Simulation summary

Within MACE-MPA-0 (machine-learned potential), Fe3Ir intermetallic [P63/mmc] is found to have an enthalpy of formation of 0.0 eV/atom.
Within GGA-PBEsol, FePt4Zn [P4/mmm] is found to have an enthalpy of formation of -0.3 eV/atom.
Within SCAN+rVV10, LuIn2 intermetallic [P6/mmm] is found to have an enthalpy of formation of -0.5 eV/atom.
MoMnIr6 intermetallic [P-6m2] was studied in GGA-PBEsol (remark: not the ground state), where its enthalpy of formation equals -0.2 eV/atom.
Within PBE+U, the barium iron iridium oxide Ba2FeIrO6 [P-3m1] is found to have an enthalpy of formation of -2.2 eV/atom.
FeMnCo2Ni8 intermetallic [P-31m] was studied in MACE-MPA-0 (machine-learned potential), where its enthalpy of formation equals 0.0 eV/atom.
Within r²SCAN, the manganese germanide Mn8Ge [I4/mmm] (remark: doubtful: it includes the strain energy of another functional's geometry) is found to have an enthalpy of formation of 0.4 eV/atom.
Within GGA-PBEsol, Sc4VP5 [Immm] is found to have an enthalpy of formation of -1.3 eV/atom.
Within HSE, Na2BeGeO4 [I-4] is found to have an enthalpy of formation of -2.1 eV/atom.
Zn3SnSe2Te2 [P4/mmm] was studied in GGA-PBEsol, where its enthalpy of formation equals -0.2 eV/atom.
Within r²SCAN, UGeO4 [I41/amd] (remark: doubtful: it includes the strain energy of another functional's geometry) is found to have an enthalpy of formation of -2.8 eV/atom.
V4MnRu intermetallic [P4/mmm] was studied in r²SCAN, where its enthalpy of formation equals -0.3 eV/atom.
Within revTPSS, the indium hafnium zirconium nitride InHfZr4N4 [Cm] (remark: doubtful: it includes the strain energy of another functional's geometry) is found to have an enthalpy of formation of -0.9 eV/atom.
the barium strontium lead oxide Ba3SrPb2O8 [Amm2] was studied in r²SCAN, where its enthalpy of formation equals -2.2 eV/atom.
Within HSE06+D3(BJ), C4O6 [P21/c] (remark: doubtful: it includes the strain energy of another functional's geometry) is found to have an enthalpy of formation of -0.7 eV/atom.
Within r²SCAN, Mg2Pt4AlGa3 [Fmm2] is found to have an enthalpy of formation of -0.8 eV/atom.
HgZnSeTe [P3m1] was studied in r²SCAN, where its enthalpy of formation equals -0.4 eV/atom.
Ga2SiSe [I-42d] was studied in MACE-MPA-0+D3(BJ) (machine-learned potential), where its enthalpy of formation equals -0.2 eV/atom.
Within HSE, CSe2 [Cmce] (remark: doubtful: it includes the strain energy of another functional's geometry) is found to have an enthalpy of formation of 0.7 eV/atom.
Within GGA-PBEsol, Ti8Co6PdPt intermetallic [P2/m] (remark: doubtful) is found to have an enthalpy of formation of -0.4 eV/atom.
ordered In0.5Ga0.5As [P3m1] was studied in GGA-PBEsol, where its enthalpy of formation equals -0.2 eV/atom.
Within LDA, TiSTe [P2/m] is found to have an enthalpy of formation of -1.2 eV/atom.
Mn5Pt intermetallic [P-62m] was studied in OFR2, where its enthalpy of formation equals 0.0 eV/atom.
the niobium molybdenum oxide NbMoO5 [P4/nmm] was studied in mBEEF, where its enthalpy of formation equals -2.5 eV/atom.
V3Re5 intermetallic [P4/mmm] was studied in PET-OMat-S (machine-learned potential), where its enthalpy of formation equals -0.2 eV/atom.
Mn13Co2 intermetallic [C2/m] was studied in r²SCAN (remark: doubtful), where its enthalpy of formation equals 0.0 eV/atom.
Within r²SCAN, SrBaH2Br4 [P1] (P1 ordered phase, 67% dissimilar pairs) is found to have an enthalpy of formation of -1.9 eV/atom.
Na2Zn2GeSn [P-6m2] was studied in HSE, where its enthalpy of formation equals -0.1 eV/atom.
CeScNi2Bi2 intermetallic [P-4m2] was studied in GGA-PBEsol, where its enthalpy of formation equals -0.6 eV/atom.
Ru2BC3 [Fmm2] was studied in r²SCAN, where its enthalpy of formation equals 0.4 eV/atom.
Mn4WCr3Mo4Si4 [P-43m] was studied in SevenNet-l3i5 (machine-learned potential), where its enthalpy of formation equals -0.2 eV/atom.
the beryllium copper indium telluride Be2CuInTe4 [I-42m] was studied in HSE, where its enthalpy of formation equals -0.4 eV/atom.